crystal	system	functional	remark	log₁₀ of the reaction probability per gas-surface collision at 300 °C, without blocking by the layer
the reaction SiH3Cl* → SiH3* + Cl* on Si-terminated tetragonal WSi2(112) precovered with 6.4 Br per nm²	1.24 nm² cell	harmonic transition-state theory on RPBE//rev-vdW-DF2	the layer has a lower arrangement that the search missed; the surface itself rearranges; the layer rearranges into a higher form than its reference, and a lower one may exist	-29.8
reaction Mo(N(CH3)2)4* → Mo(N(CH3)2)3* + N(CH3)2* on Mo(110) precovered with 5.7 CH3 per nm²	in-plane cell area 1.75 nm²	harmonic transition-state theory on RPBE//rev-vdW-DF2	any barrier to entering the layer is left out; may be too fast, as any rise to the separated fragments isn't counted	-47.4
reaction Co(tmeda)Cl2* → CoCl2* + tmeda* on Si-terminated CoSi2(111) precovered with 5.4 CH3 per nm²	1.49 nm² cell, tmeda: tetramethylethylenediamine	harmonic transition-state theory on rev-vdW-DF2	this method missed its lab check on clean surfaces' barriers; the surface itself rearranges; any barrier to entering the layer is left out; DFT didn't follow the whole path; may be too fast, as any rise to the separated fragments isn't counted	0.0
CH3OH(ads) → CH2OH(ads) + H(ads) on acetylacetonate-covered Rh(111) (1.9 ligands/nm²)	1.57 nm² cell, acac: acetylacetonate	harmonic transition-state theory on RPBE//rev-vdW-DF2	the barrier may be too high, as the path starts above the reactants' lowest state; any barrier to entering the layer is left out	-9.7
decomposition of adsorbed Ir(CH2CHCH2)3 to adsorbed Ir(CH2CHCH2)2 and CH2CHCH2 over the iridium (111) surface with 3.1 preadsorbed CH2CHCH2 per square nanometer	in-plane cell area 1.61 nm²	harmonic transition-state theory on RPBE//rev-vdW-DF2	any barrier to entering the layer is left out; may be too fast, as any rise to the separated fragments isn't counted	-24.5
step N2H4* → NH2NH* + H* on hfac-precovered Ru(0001) (1.3 hfac/nm²)	1.59 nm² cell, hfac: hexafluoroacetylacetonate	harmonic transition-state theory on r2SCAN+rVV10//rev-vdW-DF2	the same calculation in rev-vdW-DF2 missed its lab check on clean surfaces' barriers; any barrier to entering the layer is left out	0.0
the reaction MoBr4* → MoBr3* + Br* on Si-terminated Mo3Si(110) precovered with 3.7 N(CH3)2 per nm²	1.35 nm² cell	harmonic transition-state theory on r2SCAN+rVV10//rev-vdW-DF2	the same calculation in rev-vdW-DF2 missed its lab check on clean surfaces' barriers; the layer rearranges into a higher form than its reference, and a lower one may exist; the search may have missed a lower arrangement of the layer; any barrier to entering the layer is left out; may be too fast, as any rise to the separated fragments isn't counted	0.0
RhCl(CO)2* → Rh(CO)2* + Cl* elementary reaction on Si-terminated MnP-type RhSi ((011) facet, axes b < a < c) with an H precoverage of 12.6 per nm²	in-plane cell area 1.58 nm²	harmonic transition-state theory on rev-vdW-DF2	this method missed its lab check on clean surfaces' barriers; the layer rearranges into a higher form than its reference, and a lower one may exist; may be too fast, as any rise to the separated fragments isn't counted	0.0
SiH3N(CH3)2* → SiH2N(CH3)2* + H* on Si-terminated IrSi(011) (b < a < c) with 7.6 Cl nm⁻² preadsorbed	in-plane cell area 1.57 nm²	harmonic transition-state theory on rev-vdW-DF2	this method missed its lab check on clean surfaces' barriers; the layer rearranges into a higher form than its reference, and a lower one may exist; any barrier to entering the layer is left out; may be too fast, as any rise to the separated fragments isn't counted	-7.1
fragmentation of surface-bound Al(CH3)3 into Al(CH3)2 and CH3 adsorbates on Al-terminated RuAl(100) after preadsorption of 13.0 × 10¹⁴ F atoms/cm²	in-plane cell area 1.07 nm²	harmonic transition-state theory on optB88-vdW//rev-vdW-DF2	the same calculation in rev-vdW-DF2 missed its lab check on clean surfaces' barriers; the surface itself rearranges; the layer rearranges into a higher form than its reference, and a lower one may exist; any barrier to entering the layer is left out; an earlier saddle may be higher	0.0
SiHCl3* → SiCl3* + H* on a RuSi(110) slab (CsCl type, Ru/Si-terminated) with a preadsorbed O coverage of 12.3 nm⁻²	in-plane cell area 0.97 nm²	harmonic transition-state theory on r2SCAN+rVV10//rev-vdW-DF2	the same calculation in rev-vdW-DF2 missed its lab check on clean surfaces' barriers; the layer has a lower arrangement that the search missed; the barrier may be too high, as the path starts above the reactants' lowest state; the surface itself rearranges; counts from the reactant's rearranged layer; the top may be too high, as its layer is in a higher form than the reactant's; the search may have missed a lower arrangement of the layer; may include a further rebuilding of the surface; may be too fast, as any rise to the separated fragments isn't counted	-12.8
surface reaction SiHCl3(ad) → SiHCl2(ad) + Cl(ad) on the Si termination of C54-TiSi2(111) in the presence of 13.2 preadsorbed F atoms per nm²	in-plane cell area 1.36 nm²	harmonic transition-state theory on r2SCAN+rVV10//rev-vdW-DF2	the same calculation in rev-vdW-DF2 missed its lab check on clean surfaces' barriers; the surface itself rearranges; counts from the reactant's rearranged layer; the search may have missed a lower arrangement of the layer; may include a further rebuilding of the surface; the layer is metastable; may be too fast, as any rise to the separated fragments isn't counted; further bonds break past the saddle	-24.9
the reaction SiH3CH3* → CH3* + SiH3* on Si-terminated NiSi2(111) precovered with 9.5 Cl per nm²	1.15 nm² cell	harmonic transition-state theory on RPBE//rev-vdW-DF2	the barrier may be too high, as the path starts above the reactants' lowest state; the surface itself rearranges; the layer rearranges into a higher form than its reference, and a lower one may exist	-43.1
Si2H6(ads) → SiH3SiH2(ads) + H(ads) on Si-terminated NbSi2(10-12), N(CH3)2-precovered at 3.9 nm⁻²	in-plane cell area 1.53 nm²	harmonic transition-state theory on r2SCAN+rVV10//rev-vdW-DF2	the same calculation in rev-vdW-DF2 missed its lab check on clean surfaces' barriers; the layer rearranges into a higher form than its reference, and a lower one may exist	-0.6
decomposition of Si2H6* to SiH3SiH2* + H* over silicon-terminated tetragonal MoSi2(112) with preadsorbed chlorine (8.1 atoms/nm²)	in-plane cell area 1.24 nm²	harmonic transition-state theory on optB88-vdW//rev-vdW-DF2	the same calculation in rev-vdW-DF2 missed its lab check on clean surfaces' barriers; the layer has a lower arrangement that the search missed; the saddle has no imaginary mode on a rigid slab; the surface itself rearranges; the layer rearranges into a higher form than its reference, and a lower one may exist; may include a further rebuilding of the surface	-8.5
reaction Co(acac)3* → Co(CH3C(O)CHC(CH2)O)(acac)2* + H* on Co/Si-terminated CoSi(100) precovered with 3.8 I per nm²	1.56 nm² cell, acac: acetylacetonate	harmonic transition-state theory on RPBE//rev-vdW-DF2	the search may have missed a lower arrangement of the layer; any barrier to entering the layer is left out; may be too fast, as any rise to the separated fragments isn't counted	-41.5